Relaxed structures from a DFT study of Mg on B's site next to N on B's site in BN (P63/mmc); at the measured lattice

They can include metastable forms, forms that only their symmetry keeps from distorting, and reference structures, such as a clean host or a free molecule. Many lattices were held, and may come from another functional. Learned potentials proposed many of the starting structures, and made any amorphous part.

A supercell with the defect (46 B, 1 Mg and 49 N atoms, charge +2, net moment 1 μB), relaxed in r2SCAN:
96
Lattice="7.512 0 6.661 -7.512 0 6.661 0 -8.6741 -6.661" pbc="T T T"
B 0.015 -7.212 -5.019
B -3.761 -7.942 -1.673
B -1.261 -7.938 -1.681
B 1.239 -7.941 -1.673
N -2.512 -7.22 -1.683
N -0.009 -7.22 -1.686
N 2.494 -7.22 -1.654
B -2.509 -5.774 -1.677
B -0.013 -5.774 -1.676
N -1.26 -5.051 -1.69
N 1.243 -5.051 -1.653
B 1.241 -3.608 -1.654
B 3.737 -7.949 -1.631
B 2.484 -5.778 -1.627
N -0.008 -2.883 -1.648
N -1.238 -7.989 1.536
B 0.02 -7.269 1.538
N -6.253 -7.952 1.606
N -3.756 -7.98 1.579
N 1.274 -7.974 1.574
N 3.756 -7.923 1.629
N 6.277 -7.941 1.644
B -2.493 -7.284 1.558
B -4.99 -7.228 1.595
B 2.495 -7.208 1.605
N 0.041 -5.854 1.618
N -4.996 -5.781 1.598
N 2.484 -5.745 1.614
B -3.737 -5.059 1.604
B 1.194 -5.078 1.612
N 0.03 -1.454 1.604
N -2.495 -1.396 1.632
N 2.516 -1.438 1.644
B -1.265 -0.688 1.633
B 1.308 -0.701 1.604
B 5.009 -7.21 1.653
N -2.578 -5.878 1.715
N 5.004 -5.769 1.67
B 6.265 -5.055 1.687
B 3.746 -5.05 1.664
N -3.672 -3.604 1.665
N 3.727 -3.604 1.685
N 1.17 -3.534 1.709
B 2.505 -2.853 1.681
B -2.462 -2.807 1.692
N -0.004 -2.808 1.725
N -1.112 -3.42 1.881
Mg -1.22 -5.157 2.94
B 1.253 -7.948 5.028
N 2.497 -7.221 5.011
B 2.506 -5.779 5.036
N 3.749 -5.052 5.009
B 3.749 -3.608 5.009
B 6.25 -3.61 4.991
N -5.015 -2.884 5.028
N 2.495 -2.884 5.02
N 4.999 -2.883 5.003
B -5.015 -1.437 5.004
B -2.514 -1.428 5.024
B -0.008 -1.427 5.028
B 2.494 -1.437 5.007
B 4.997 -1.44 5.006
N -6.267 -0.716 5.01
N -3.763 -0.714 4.996
N -1.26 -0.715 4.993
N 1.243 -0.714 4.99
N 3.746 -0.715 5.005
N 6.252 -0.715 5.026
B -1.262 -7.952 5.068
N -2.514 -7.222 5.083
N -0.007 -7.222 5.082
B -2.543 -5.79 5.136
B 0.02 -5.791 5.143
N -3.767 -5.052 5.09
N -1.26 -5.053 5.051
N 1.247 -5.052 5.09
B -3.772 -3.604 5.07
B -1.261 -3.577 5.124
B 1.25 -3.603 5.076
N -2.512 -2.882 5.073
N -0.008 -2.882 5.071
N 0.011 -5.777 8.323
B 1.268 -5.054 8.313
N -1.245 -3.616 8.338
N 1.289 -3.614 8.326
B -2.502 -2.897 8.337
B 0.023 -2.899 8.327
B 2.548 -2.89 8.315
N -2.493 -1.461 8.302
N 0.022 -1.462 8.294
N 2.532 -1.449 8.299
B -1.231 -0.75 8.262
B -3.726 -0.733 8.284
B 1.271 -0.74 8.277
B 3.744 -0.683 8.288
B -0.008 -1.44 11.666

A supercell with the defect (46 B, 1 Mg and 49 N atoms, charge +2, net moment 1 μB), relaxed in HSE06:
96
Lattice="7.512 0 6.661 -7.512 0 6.661 0 -8.6741 -6.661" pbc="T T T"
B 0.015 -7.213 -5.019
B -3.759 -7.942 -1.666
B -1.258 -7.938 -1.673
B 1.241 -7.941 -1.668
N -2.51 -7.219 -1.674
N -0.007 -7.219 -1.679
N 2.496 -7.22 -1.653
B -2.507 -5.774 -1.671
B -0.011 -5.774 -1.67
N -1.259 -5.05 -1.684
N 1.245 -5.051 -1.654
B 1.243 -3.608 -1.655
B 3.739 -7.948 -1.632
B 2.486 -5.778 -1.629
N -0.006 -2.883 -1.649
N -1.236 -7.989 1.547
B 0.026 -7.265 1.549
N -6.252 -7.954 1.612
N -3.756 -7.981 1.591
N 1.276 -7.975 1.58
N 3.757 -7.922 1.629
N 6.278 -7.942 1.643
B -2.491 -7.297 1.567
B -4.991 -7.23 1.603
B 2.495 -7.207 1.607
N 0.035 -5.851 1.614
N -4.998 -5.78 1.604
N 2.484 -5.746 1.614
B -3.749 -5.053 1.603
B 1.191 -5.086 1.616
N 0.031 -1.46 1.606
N -2.495 -1.393 1.631
N 2.516 -1.44 1.648
B -1.262 -0.689 1.633
B 1.308 -0.703 1.61
B 5.01 -7.211 1.65
N -2.595 -5.885 1.735
N 5.005 -5.77 1.664
B 3.745 -5.051 1.659
B 6.264 -5.055 1.68
N -3.671 -3.601 1.654
N 3.725 -3.604 1.68
N 1.161 -3.53 1.711
B 2.501 -2.855 1.681
B -2.461 -2.801 1.685
N 0 -2.806 1.723
N -1.107 -3.409 1.87
Mg -1.207 -5.149 2.931
B 1.255 -7.948 5.03
N 2.499 -7.22 5.016
B 2.508 -5.779 5.037
N -1.258 -5.053 5.038
N 3.751 -5.051 5.014
B 3.751 -3.607 5.011
B 6.252 -3.609 4.992
N -5.013 -2.884 5.025
N 2.496 -2.884 5.021
N 5.001 -2.883 5.005
B -5.012 -1.437 5.005
B -2.512 -1.428 5.025
B -0.006 -1.427 5.03
B 2.496 -1.437 5.009
B 4.999 -1.439 5.007
N -6.264 -0.716 5.013
N -3.761 -0.714 5
N -1.258 -0.714 4.998
N 1.245 -0.714 4.994
N 3.748 -0.715 5.007
N 6.254 -0.714 5.026
B -1.26 -7.951 5.064
N -2.512 -7.222 5.075
N -0.005 -7.222 5.079
B -2.54 -5.79 5.124
B 0.022 -5.791 5.135
N -3.765 -5.052 5.079
N 1.248 -5.052 5.085
B -3.77 -3.604 5.062
B -1.259 -3.577 5.115
B 1.252 -3.603 5.072
N -2.51 -2.882 5.064
N -0.006 -2.882 5.065
N 0.01 -5.777 8.319
B 1.264 -5.053 8.311
N -1.246 -3.616 8.331
N 1.289 -3.614 8.319
B -2.503 -2.898 8.332
B 0.022 -2.899 8.322
B 2.547 -2.889 8.308
N -2.493 -1.462 8.304
N 0.022 -1.462 8.293
N 2.532 -1.449 8.296
B -1.23 -0.751 8.266
B -3.727 -0.736 8.29
B 1.272 -0.739 8.277
B 3.744 -0.681 8.287
B -0.006 -1.439 11.666

A supercell with the defect (46 B, 1 Mg and 49 N atoms, charge +2, net moment 1 μB), relaxed in PBEsol:
96
Lattice="7.512 0 6.661 -7.512 0 6.661 0 -8.6741 -6.661" pbc="T T T"
B 0.017 -7.212 -5.033
B -3.765 -7.942 -1.672
B -1.265 -7.939 -1.682
B 1.236 -7.941 -1.669
N -2.515 -7.22 -1.687
N -0.012 -7.22 -1.687
B -2.513 -5.774 -1.682
B -0.017 -5.774 -1.681
N -1.264 -5.051 -1.699
N 1.239 -5.051 -1.653
B 1.238 -3.608 -1.656
N -0.012 -2.883 -1.656
B 3.734 -7.949 -1.622
N 2.491 -7.22 -1.646
B 2.481 -5.778 -1.619
N -1.238 -7.989 1.524
B -2.493 -7.273 1.546
B 0.016 -7.269 1.53
N -6.252 -7.952 1.587
N -3.755 -7.978 1.558
N 1.274 -7.971 1.564
N 3.757 -7.921 1.621
N 6.279 -7.942 1.636
B -4.988 -7.228 1.574
B 2.496 -7.204 1.597
B 5.012 -7.211 1.647
N 0.044 -5.851 1.631
N -4.992 -5.781 1.581
N 2.482 -5.742 1.613
B -3.726 -5.063 1.603
B 1.196 -5.062 1.617
N 0.032 -1.458 1.601
N -2.492 -1.398 1.635
N 2.518 -1.438 1.632
B -1.258 -0.692 1.63
B 1.306 -0.703 1.589
N -2.561 -5.87 1.693
N 5.006 -5.769 1.667
B 6.268 -5.055 1.682
B 3.749 -5.049 1.664
N -3.67 -3.604 1.679
N 3.73 -3.604 1.685
N 1.171 -3.53 1.711
B 2.505 -2.855 1.678
B -2.456 -2.814 1.705
N 0 -2.809 1.731
N -1.109 -3.424 1.896
Mg -1.237 -5.166 2.962
B 1.249 -7.948 5.034
N 2.493 -7.221 5.014
B 2.502 -5.779 5.041
N 3.745 -5.052 5.005
B 3.746 -3.608 5.008
B 6.247 -3.61 4.982
N -5.019 -2.884 5.03
N 2.491 -2.884 5.024
N 4.996 -2.883 4.997
B -5.018 -1.438 5.005
B -2.517 -1.429 5.03
B -0.012 -1.428 5.036
B 2.49 -1.437 5.012
B 4.993 -1.44 5.007
N -6.27 -0.716 5.011
N -3.767 -0.715 4.997
N -1.264 -0.715 4.998
N 1.24 -0.715 4.996
N 3.743 -0.716 5.01
N 6.248 -0.715 5.028
B -1.266 -7.952 5.078
N -2.518 -7.223 5.098
N -0.01 -7.223 5.092
N -3.771 -5.052 5.105
N -1.264 -5.054 5.081
N 1.243 -5.052 5.101
B -3.776 -3.604 5.079
B -1.265 -3.578 5.141
B 1.247 -3.603 5.086
N -2.516 -2.882 5.085
N -0.011 -2.882 5.085
B -2.545 -5.79 5.158
B 0.015 -5.79 5.161
N 0.014 -5.776 8.313
B 1.273 -5.055 8.302
N -1.242 -3.616 8.335
N 1.293 -3.614 8.323
B -2.5 -2.897 8.332
B 0.027 -2.9 8.323
B 2.554 -2.892 8.319
N -2.491 -1.461 8.292
N 0.024 -1.461 8.288
N 2.534 -1.449 8.297
B -3.724 -0.731 8.267
B -1.229 -0.749 8.252
B 1.274 -0.739 8.27
B 3.748 -0.684 8.285
B -0.012 -1.44 11.664

A supercell with the defect (46 B, 1 Mg and 49 N atoms, charge +2, net moment 1 μB), relaxed in RPBE:
96
Lattice="7.512 0 6.661 -7.512 0 6.661 0 -8.6741 -6.661" pbc="T T T"
B 0.014 -7.212 -5.016
B -3.762 -7.942 -1.689
B -1.263 -7.939 -1.697
B 1.238 -7.941 -1.691
N -2.513 -7.22 -1.699
N -0.01 -7.22 -1.703
N 2.493 -7.22 -1.671
B -2.511 -5.774 -1.683
B -0.014 -5.774 -1.685
N -1.262 -5.051 -1.69
N 1.241 -5.051 -1.66
B 1.24 -3.608 -1.658
N -0.01 -2.883 -1.654
B 3.736 -7.949 -1.645
B 2.483 -5.778 -1.633
N -1.24 -7.988 1.519
B -2.494 -7.272 1.544
B 0.014 -7.267 1.516
N -6.254 -7.951 1.601
N -3.756 -7.976 1.565
N 1.272 -7.97 1.567
N 3.755 -7.922 1.632
N 6.277 -7.941 1.648
B -4.989 -7.226 1.587
B 2.494 -7.205 1.605
N -4.993 -5.78 1.595
N 0.037 -5.847 1.593
N 2.481 -5.743 1.62
B -3.728 -5.062 1.609
B 1.194 -5.066 1.608
N 0.028 -1.454 1.602
N -2.495 -1.399 1.637
N 2.516 -1.437 1.645
B -1.262 -0.69 1.635
B 1.305 -0.702 1.6
B 5.01 -7.211 1.661
N -2.558 -5.867 1.692
N 5.004 -5.769 1.687
B -6.241 -5.054 1.661
B 6.266 -5.054 1.704
B 3.746 -5.049 1.68
N -3.673 -3.604 1.686
N 3.728 -3.604 1.703
N 1.174 -3.536 1.716
B 2.505 -2.854 1.691
B -2.461 -2.815 1.709
N -0.005 -2.812 1.734
N -1.115 -3.433 1.903
Mg -1.221 -5.186 2.967
B 1.251 -7.949 5.013
N 2.495 -7.221 4.993
B 2.505 -5.779 5.031
N 3.748 -5.052 5.004
B 3.748 -3.608 5.008
B 6.249 -3.61 4.989
N -5.017 -2.884 5.025
N 2.493 -2.884 5.017
N 4.998 -2.883 5.001
B -5.016 -1.438 4.992
B -2.515 -1.429 5.019
B -0.01 -1.428 5.024
B 2.492 -1.437 4.996
B 4.995 -1.44 4.997
N -3.765 -0.715 4.981
N -1.262 -0.715 4.983
N 1.242 -0.715 4.975
N 3.745 -0.716 4.99
N 6.25 -0.715 5.013
B -1.264 -7.952 5.061
N -2.516 -7.223 5.08
N -0.008 -7.222 5.075
N -3.77 -5.052 5.1
N -1.262 -5.054 5.087
N 1.246 -5.052 5.096
B -3.774 -3.604 5.076
B -1.263 -3.577 5.144
B 1.249 -3.603 5.083
N -2.514 -2.882 5.084
N -0.009 -2.881 5.085
B -2.544 -5.79 5.153
B 0.018 -5.791 5.159
N 0.012 -5.776 8.334
N 1.29 -3.613 8.344
B 0.024 -2.899 8.345
B 2.55 -2.891 8.333
N -2.493 -1.459 8.311
N 0.021 -1.46 8.305
N 2.531 -1.448 8.31
B -3.726 -0.73 8.281
B -1.232 -0.748 8.264
B 1.271 -0.738 8.282
B 3.746 -0.685 8.293
N -1.244 -3.615 8.359
B -2.501 -2.896 8.354
B -0.009 -1.44 11.654
N 1.244 -0.716 11.653
